Computed values

1. GdCuO2 [P63/mmc], (10-10) surface, ending in CuO2 over 2 Gd, from the bulk band edges: HSE ionization potential 5.82 eV
2. magnesium germanium arsenide (MgGeAs₂) [I4̄2d, tetragonal], (101) surface plane, outermost layer As, subsurface Mg and, on the other side, outermost layer Mg, subsurface As: r²SCAN mean surface energy 0.91 J/m², mean tensile surface stress averaged over directions 2.0 N/m
3. LaNiSb(101̄0) [P6₃/mmc, hexagonal], outermost layer NiSb, subsurface 2 La: r²SCAN outer atoms move out from slab middle (Ni) -0.44 Å, outer atoms move out from slab middle (Sb) 0.00 Å
4. malayaite (CaSnSiO₅), (110) surface plane, outermost layer O, subsurface CaSiO, from the bulk band edges: HSE electron affinity 3.18 eV